{"formula": "baddeleyite-type HfO2", "case": "defect pair of the Cu interstitial and a C dopant on an O site, charge 0, spin 1/2, on the O site with 4 Hf at a mean 2.20 Å, about C1 symmetry, nucleus: O with 3 Hf at 2.05 to 2.14 Å, 2.9 Å from the atom with the most spin", "xc": "DD-PBE0 on HSE06 geometries", "isotropic ¹⁷O hyperfine coupling a [MHz]": -8.45, "axial ¹⁷O hyperfine coupling b (A∥ = a + 2b) [MHz]": -4.08, "quadrupole coupling eQVzz/h of ¹⁷O [MHz]": 0.78, "net spin on the atom (in its Voronoi cell) [electrons]": 0.027}
{"formula": "θ-Al2O3", "sg": "C2/m", "case": "defect pair of a Si dopant on an Al site and a Ga dopant on an Al site, charge 0, spin 1/2, on the Al site with 4 O at a mean 1.77 Å and the Al site with 4 O at a mean 1.77 Å, about C1 symmetry, nucleus: O with 2 Al at 1.82 to 1.83 Å and 1 Ga at 1.84 Å, 3.34 Å from the atom with the most spin", "xc": "DFT-HSE06", "remark": "this charge is never the stable one", "isotropic ¹⁷O hyperfine coupling a [MHz]": -86.1, "axial ¹⁷O hyperfine coupling b (A∥ = a + 2b) [MHz]": -8.66, "quadrupole coupling eQVzz/h of ¹⁷O [MHz]": 3.51, "field-gradient asymmetry η": 0.65, "net spin on the atom (in its Voronoi cell) [electrons]": 0.061, "net s spin on the atom (in its PAW sphere) [electrons]": 0.009}